Calculated properties

## zinc-blende-type GaN alloyed with Sr and Si at cation fractions of 16.7% and 16.7%, respectively, zero stress, one Ga₃₂Sr₈Si₈N₄₈ special quasirandom structure (SQS)
r²SCAN+rVV10 results
effective coordination number of nitrogen: 3.2
average bond length of N: 1.906 Å

## MoP (space group P6̄m2, no. 187), Y diffusing by the vacancy mechanism, Mo-site substitutional–vacancy pair, vacancy also on the Mo site
RPBE on r²SCAN geometries results
remark: not checked against measurements; a structure wasn't relaxed in its final electronic state; activation energies built on it missed their lab check
barrier to migration parallel to the (001) plane: 3.82 eV
upper bound on the barrier to 3D long-range migration, Em: 5.15 eV
highest saddle-point energy for solute jumps, relative to the most stable solute–vacancy pair: 1.85 eV

## bixbyite In2O3 (space group Ia-3), Na on In's site, on the In site with 6 O neighbours at a mean 2.19 Å, net spin 1 μB at charge +1 and 0 μB at charge 0
r²SCAN results
remark: the same atoms are lower as another defect; the host itself traps this carrier about as well; this method missed its lab check
trap level Et − Ev (+/0): 0.37 eV
trap depth Ec − Et (+/0): 1.29 eV

## hydroxylated (0001) surface of hexagonal La₂O₃ with 10.0 OH groups per nm², surface O atom (bonded to H and 2 La, and to Ta of the adsorbate; donating an H bond to O; 0.1 Å below the adsorbate-free surface's top heavy atom) beside the adsorbed product of the step O-H* + O-Ta(NMe2)4* → (O)2Ta(NMe2)3* + HNMe2 (earlier: Ta(NMe2)5 binds at O-H and loses NMe2 as HNMe2), coverage = 0.83/nm2
HSE06 ΔSCF on r²SCAN+rVV10 geometries results
remark: its lab check passed, but had no case like this; one of several forms of this termination; the surface is metastable, as it has a lower form; the substrate's O line converged slowly; the product may have lower forms; a little less sure, as it converged slowly
EB(O 1s) − EB(substrate O 1s): 2.68 eV

## Sb_Mg-doped MgZnO₂ (Pmc2_1, 3.12% of Mg sites, 6.6×10^20 cm^-3), ordered alloy supercell, periodic charge-neutral doping, pristine r2SCAN lattice constants, SOC not included
r²SCAN results
remark: not checked against measurements
doping-induced shift of the lowest level of the split conduction band edge: -2.022 eV
unfolded spectral weight of the lowest component of the split conduction band minimum: 9 %
doping-induced energy shift of the second level from the bottom of the split CB edge manifold: 0.147 eV
spectral weight (split conduction band edge, 2nd-lowest level): 88 %

## amorphous Ru54W36C10, melt-quenched
r²SCAN on PBEsol geometries results
remark: a learned potential made the glass
Ru share of the Fermi-level PDOS (approx.): 67 %
W share of the Fermi-level PDOS (approx.): 31 %
C share of the Fermi-level PDOS (approx.): 1 %

## α-cristobalite SiO2(101) with 2.4 OSiMe3 and 2.4 OH per nm², band of the bend of OH bonded to Si (mixed with the rock of CH3 bonded to Si; 2 modes per cell), 1.6 nm² cell
GGA-PBEsol results
remark: not checked against measurements; one of several forms of this termination; less sure, as it couples to atoms that were held
absolute IR intensity A per cell (E-field perpendicular to the surface): 25 km/mol

## amorphous In-Ga-Zn oxide (In:Ga:Zn = 1:4:1), H atom (nearest O at 0.966 and 2.48 Å; its O has Ga at 1.94 Å (which has 6 O), In at 2.28 Å (6 O)) at an O vacancy with one H 3.0 Å away (charge 0; as a hydroxyl; the missing O was bonded to 1 In and 2 Ga; the metals nearest to the vacant site are Ga at 1.4 Å, In at 1.7 Å, Ga at 1.7 Å, Ga at 3.3 Å and Ga at 3.4 Å)
r²SCAN results
remark: a learned potential made the glass; it may ionize in a larger cell
s-projected atomic spin population (PAW sphere): 0.000 electrons

## Si dangling bond (backed by two N and one O) with added O near the interface of Si4O5N2 on Si(001), z = 4.1 Å into amorphous Si₄O₅N₂, with z = 0 at interface 1
TASK results
remark: one site in one model; a lower structure may be missing; the passivant also bonds to other atoms; its rebonding leaves an atom further out short of a bond; the same calculation in HSE06 missed its lab check
ε(0/-1) − E_VBM, Si: 0.84 eV

## extra Rh atom in organosilicate glass (SiCOH), CH₂ bridge fraction 25%, net charge +1, Fermi energy at midgap, cell average over ground-state sites
PBEsol on r²SCAN geometries results
remark: not checked against measurements; the glass is a bond-switching model; this method may prefer other sites
solution energy referenced to bulk Rh: 4.79 eV
solution energy referenced to the isolated Rh atom: -1.89 eV

## hydroxylated anatase TiO2(001), with 4.7 terminal OH per nm², etch step *Ti + *OH + HCl(g) → *Ti-Cl + H2O(g) (HCl turning OH into H2O), 1.28 nm² cell
HSE06-D3(BJ)//r²SCAN+rVV10 results
remark: not checked against measurements; other bonds change too
reaction energy ΔE = E(separated products) − E(separated reactants), best site found: -0.15 eV

## amorphous multicomponent oxide with In, Ga and Zn cations in a mole ratio of 1:1:2, In atom (bonded to 4 O; to 5 O without the defect; 2.28 Å from the defect) at an O vacancy (charge +2; the missing O was bonded to 2 In and 1 Ga; nearest metals In at 2.3 Å, In at 2.3 Å, Ga at 3.2 Å, Ga at 3.3 Å and Ga at 3.3 Å)
r²SCAN results
remark: not checked against measurements; a learned potential made the glass; includes a lasting rearrangement of the glass; without the cell's charged background, about 0.2 eV higher per unit of positive charge; with the core hole its sign may differ
In 1s BE shift (initial state only) vs. mean In BE of the defect-free film: 0.27 eV
defect-induced initial-state shift in the In 1s binding energy of the same atom: 0.18 eV

## amorphous multicomponent oxide with In, Ga and Zn cations in a mole ratio of 1:3:6, O atom (bonded to 2 In and 1 Ga; 3.69 Å from the defect) at two interstitial H from a split H2 (charge 0; as one H on metal and a hydroxyl; the metals nearest to either H are Zn at 1.7 Å, Zn at 1.8 Å, Ga at 2.3 Å, Zn at 2.5 Å and In at 2.7 Å)
r²SCAN results
remark: not checked against measurements; a learned potential made the glass; with the core hole its sign may differ
O 1s BE shift (initial state only) vs. mean O BE of the defect-free film: -0.38 eV
defect-induced initial-state shift in the O 1s binding energy of the same atom: 0.14 eV

## bcc Nb, complex of a Nb vacancy and Au at a substitutional site, in the lowest-energy configuration along its migration path
r²SCAN results
remark: the same calculation in PBEsol missed its lab check
lowest eigenvalue of the elastic dipole tensor (positive for lattice expansion): -10.8 eV
middle principal value of the elastic dipole tensor Pij (positive = expands the crystal): -10.8 eV
maximum eigenvalue of the elastic dipole tensor Pij (positive = expansive): -8.5 eV

## the aqueous equilibrium [Co(C2O4)(H2O)4]⁺ + C2O4²⁻ ⇌ [Co(C2O4)2(H2O)2]⁻ + 2 H2O, ligand, in any protonation state: oxalate
ωB97M-V/SMD//B3LYP-D4 with no outer waters results
remark: this method missed its lab check; the method's mean absolute error on like measurements is 9.3 log units
binding constant expressed as log10 K at 25 °C: 23.1
standard free energy of reaction (ΔG°_r, 25 °C): -131.6 kJ/mol

## metathesis reaction Hf(C₂H₅)₂F₂ + Zn(C₂H₅)₂ → Hf(C₂H₅)₃F + Zn(C₂H₅)F in the gas phase
ωB97X-D3(BJ) results
reacting Hf-F bond length in reactant 1: 1.92 Å
BO_Mayer(Hf–F) of the reacting bond in reactant 1: 0.98
Hirshfeld atomic charge on hafnium in reactant 1: 0.86 e
separation between the Zn and C atoms of the second reactant's reacting bond: 1.96 Å
Mayer bond index for the Zn-C bond that reacts in the second reactant: 0.97
zinc partial charge in reactant 2 (Hirshfeld scheme): 0.48 e